Calculated properties

compound & symmetry & case & theory & remark & result \\
\hline
α-Ga2O3 & R-3c & Ba on Ga's site & DD-RSH-CAM & this charge state isn't settled & d_NN(Ba–O) at q = -1 2.28 Å; off-center distance of the Ba dopant, charge state -1 0.56 Å \\
short-circuited Mo(110)/Hf0.5Zr0.5O2(001)/Mo(110) capacitor with a polar Pca2_1 film & - & 8 cation planes, ordered alloy, bcc Mo strained to fit, abrupt single-domain slab, polarization taken from cubic fluorite, bottom to top, H interstitial sitting between cation planes 2 and 3 from the bottom, one per 79 Å², neutral cell & PBEsol on r²SCAN+rVV10 geometries & not checked against measurements & uncorrected formation energy of the extra H referenced to H2 at 0 K 0.99 eV \\
a-In-Zn-O (cation ratio In:Zn = 5:1) & - & nearest metal to an H on metal at an O vacancy holding one H (charge -1; with two electrons trapped on metals) & HSE06 ΔSCF on r²SCAN geometries & not checked against measurements; a learned potential made the glass; most sites may ionize in a larger cell; some sites aren't minima in HSE06; most sites are probably less stable than at charge +1 & 1-sigma scatter of the In 3d core-electron binding energy shift (ΔCEBE) across 11 sites where the atom concerned is indium 0.32 eV \\
reaction TiCpCl3* → TiCpCl2* + Cl* on Si-terminated C54-TiSi2(111) precovered with 5.1 I per nm² & - & surface cell area 1.36 nm² & rev-vdW-DF2 & - & length of the breaking Ti-Cl bond in the transition state 3.19 Å; imaginary frequency of the transition state (magnitude, rigid slab) 37 cm-1; q_ads(TS), net Bader charge -0.28 e; ZPE correction to E_a,fwd -0.01 eV \\
subsurface fluorine occupying an interstitial position in Si-terminated IrSi(011) & - & axes b < a < c, 1.3 F atoms/nm², most stable site 2.15 to 4.3 Å deep & rev-vdW-DF2 & a whole plane shifted sideways, so it may depend on the slab's size & F height above the topmost atoms of the clean surface -4.41 Å; nearest-neighbor F–Si distance 1.71 Å; Bader charge of the fluorine atom -0.85 e \\
CaF2 & Fm-3m & Na on Ca's site next to interstitial F, charge 0, Cs symmetry, local vibrational mode: the 2nd highest of 3, mainly a stretch of Ca-F & PBEsol at r²SCAN's lattice & the structure may be metastable in r2SCAN; the structure changed as it relaxed; may lie within the host's longitudinal optical band & harmonic frequency calculated in the 72-atom host supercell with one k-point 450 cm-1 \\
bare Mo(110) surface & - & band of the antisymmetric C-H stretch of CH2 bonded to C and Ru (2 modes per cell) at the reacting site after the step Ru(dmbd)(CO)3 → Ru(dmbd)(CO)2* + CO* (dmbd = 2,3-dimethylbutadiene), cell area 1.1 nm² & rev-vdW-DF2 & the product may have lower forms & mean bond length ⟨r⟩ of the stretching bonds 1.094 Å \\
ordered Hf0.5Zr0.5O2 & Pc & Sc–Ti complex (ScHf–TiHf), polar orthorhombic phase, Hf and Zr in alternate (001) planes, charge 0, spin 1/2, about C1 symmetry, nucleus: O with 1 Hf at 2.02 Å, 1 Zr at 2.13 Å and 1 Sc at 2.16 Å, 2.71 Å from the atom with the most spin & r²SCAN on HSE06 geometries & a lower, rearranged state exists & atomic spin population (Voronoi partitioning) 0.052 electrons \\
hexagonal boron nitride & - & Be–vacancy complex (BeB–VN), at the measured lattice, charge -1, spin 1/2, about C2v symmetry, nucleus: N with 3 B at 1.46 to 1.52 Å, 1.52 Å from the atom with the most spin, mean of 2 alike & PBEsol on HSE06 geometries & - & isotropic ¹⁴N hfcc -2.54 MHz; ¹⁴N dipolar HFCC A_dip (A∥ = A_iso + 2A_dip) 0.61 MHz; C_Q(¹⁴N) 0.92 MHz; atomic spin population (Voronoi partitioning) 0.012 electrons \\
SiH2SiH2* dissociation to 2 SiH2* on the Si/Ti termination of Ti5Si3(0001) & - & - & harmonic transition-state theory on RPBE//rev-vdW-DF2 & the program warned about an electronic state & log10 of the forward rate coefficient in s⁻¹ at 200 °C 4.8; log10 of the forward rate coefficient in s⁻¹ at 300 °C 6.3; log10 of the forward rate coefficient in s⁻¹ at 400 °C 7.3; log10 of the site-normalized backward rate constant in s⁻¹ at unit coverages, 300 °C 3.0 \\
Mo substituting for W at the (211) twin boundary in C11b WSi2 & - & one solute atom per 0.85 nm² & RPBE & not checked against measurements & E_seg at the most stable segregation site, relative to a substitutional site in bulk WSi2 (negative if bound) -0.03 eV \\
beta-silicon nitride & P63/m & Al–Al complex (AlSi–AlSi), charge -1, spin 1/2, about Cs symmetry, nucleus: N with 1 Si at 1.73 Å and 2 Al at 1.87 Å, with the most spin & DD-PBE0 on HSE06 geometries & - & isotropic ¹⁴N hfcc 22.6 MHz; ¹⁴N dipolar HFCC A_dip (A∥ = A_iso + 2A_dip) 36.7 MHz; C_Q(¹⁴N) 5.06 MHz; atomic spin population (Voronoi partitioning) 0.762 electrons \\